DFT results

In4Pd3Pt in R-3m was studied in r2SCAN meta-GGA, where its unit-cell edge length a equals 4.625 Å and its length of lattice vector c equals 22.68 Å.
A (0 0 1)-oriented surface of neptunium monoselenide in Fm-3m (11.4 Å thick film) was studied in DFT-LDA, where its electronic DOS in a window of about ±0.2 eV centered on the Fermi energy equals 4.188 states/eV per atom, its spin polarization around the Fermi energy equals 84.52 % and its maximum local spin moment equals 3.988 μ_B.
The (001) surface of Ta5Sb4 in I4/m (5.3 Å film) was studied in HSE06 hybrid DFT, where its calculated band-gap energy equals 0.00 eV.
Fe substituting for Cu in NbIr2Cu in I4/mmm (20% Fe) was studied in GGA-PBEsol, where its unit-cell edge length a equals 3.920 Å, its length of lattice vector c equals 7.407 Å, its mean dopant-site bond length (CN = 12) equals 2.709 Å and its relative variation of the volume per atom equals -0.077 %.
Within MACE-MPA-0 (machine-learned potential), Ru2SrO6 in P-31m is found to have a ΔHf of -1.60 eV/atom.
Boron on the zinc site in ilmenite-type ZnSiO₃ in R3̄ (1 in 8) was studied in PBEsol+D3 (remark: doubtful: it includes the strain energy of another functional's geometry), where its ΔE_sub equals 2.66 eV.
A neutral Pt-on-Zr antisite in ZrMnPt2 in I4/mmm (32-atom cell) was studied in GGA-PBEsol, where its electronic DOS in a window of about ±0.4 eV centered on the Fermi energy equals 0.663 states/eV per atom, its spin polarization around the Fermi energy equals -38.98 %, its net magnetic moment of the simulation cell (spin only) equals 28.75 μ_B and its maximum local spin moment equals 3.608 μ_B.
Within r²SCAN+SOC, In3Pd4Mg2 in P-3m1 is found to have an electronic DOS in a window of about ±0.4 eV centered on the Fermi energy of 0.355 states/eV per atom.
A (11-20)-oriented surface of Ta3AsP2 in P-6m2 (9.9 Å thick film) was studied in HISS, where its calculated band-gap energy equals 0.00 eV.
A neutral Ga-on-P antisite (Ga_P) in AlGa3PAs3 in Pmm2 (32-atom host supercell) was studied in DSH, where its calculated max. energy gap near EF equals 0.809 eV and its calculated energy gap between occupied and unoccupied states equals 0.000 eV.
K2SCl6 in Fm-3m was studied in WC, where its mh* (harmonic average over directions) equals 1.861 mₑ.
Within rVV10, ZrS2Br2 in P-1 is found to have a ΔHf of -1.42 eV/atom.
Within GGA-PBEsol, a Ge-on-Al substitution (Ge_Al) in B2 AlPd (1 in every 16 substituted) is found to have an electronic DOS in a window of about ±0.4 eV centered on the Fermi energy of 0.342 states/eV per atom.
Within DFT-LDA, RhCaSi in P4/nmm is found to have an electronic DOS in a window of about ±0.4 eV centered on the Fermi energy of 0.537 states/eV per atom.
Within GGA-PBEsol, a Eu-on-K substitution (Eu_K) in tetragonal potassium niobate (25% Eu doping) (remark: doubtful) is found to have a net magnetic moment of the simulation cell (spin only) of 6.699 μ_B and a maximum local spin moment of 6.663 μ_B.
A (100) thin film of PdMnYSi2 (≈8 Å thick, Mn → Fe substitution at the outermost Mn sites) was studied in GGA-PBEsol (remark: doubtful), where its vacuum work function equals 4.17 eV.
Within HSE06 hybrid DFT, a (0 0 1)-oriented surface of scheelite-type scandium vanadate (7.9 Å thick film) is found to have a surface energy γ of 0.52 J m-2.
Within r2SCAN meta-GGA, NiPdPtFe in Amm2 is found to have a unit-cell edge length a of 3.692 Å, a unit-cell parameter b of 7.708 Å and a length of lattice vector c of 7.546 Å.
Within r2SCAN meta-GGA, a Sn-on-Ga substitution (Sn_Ga) (site 3 of 4) in Ga4InP4As in Cm (1 in every 12 substituted) is found to have a calculated max. energy gap near EF of 1.418 eV and a calculated energy gap between occupied and unoccupied states of 0.000 eV.
Within r2SCAN meta-GGA, Zn4SSe2Te in Amm2 is found to have a modulus of rigidity (Hill average) of 30.14 GPa, an E_VRH of 77.96 GPa, a highest phonon frequency at q = 0 for the cell used in the calculation of 281.2 cm-1, a ν (Hill average) of 0.293, a vL (polycrystal) of 4.458 km s⁻¹ and a vt (polycrystal) of 2.411 km s⁻¹.
A neutral missing N atom (v_N) (site 1 of 4) in Cr5Ta3N4 in P4mm (48-atom host supercell) was studied in r2SCAN meta-GGA (remark: doubtful), where its electronic DOS in a window of about ±0.4 eV centered on the Fermi energy equals 0.347 states/eV per atom, its spin polarization around the Fermi energy equals -8.76 %, its net magnetic moment of the simulation cell (spin only) equals 7.735 μ_B and its maximum local spin moment equals 2.553 μ_B.
A nanosheet of SnTiZrS6 in R3 (thickness of 2 layers) was studied in HISS (remark: doubtful: the cells may differ in a second way, such as a distortion that only some of them made, so their differences needn't come from the stated change), where its CBM depth below vacuum equals 5.86 eV.
Within HSE06 hybrid DFT, a (1 0 1)-oriented surface of CuFe4Hf5 in P4/mmm (9.1 Å thick film) is found to have an electronic DOS in a window of about ±0.2 eV centered on the Fermi energy of 0.418 states/eV per atom.
Within r²SCAN+SOC, an As-on-N substitution (As_N) in Ti4BN2 in Cmcm (1 in every 12 substituted) is found to have an electronic DOS in a window of about ±0.4 eV centered on the Fermi energy of 0.455 states/eV per atom.